First-principles data

Sc10Ga3Sb3 in P-62m; r²SCAN+rVV10; shear modulus 60 GPa; Young's modulus 144 GPa